First-principles data

According to transition-state theory on PBEsol, a single Rh adatom at a B step (with a triangular microfacet), with Al in every second site of its edge, of Rh(111) (remark: the same calculation in r2SCAN+rVV10 missed its lab check on barriers; the adatom is metastable, as it's lower once it enters or rearranges the surface; the added element's arrangement is assumed) has a rate per path of hopping along the step's foot (25 °C) of 19 s⁻¹, a rate per path of hopping along the step's foot (100 °C) of 2900 s⁻¹, a rate per path of hopping along the step's foot (250 °C) of 900000 s⁻¹ and a rate per path of hopping along the step's foot (400 °C) of 2.2e+07 s⁻¹.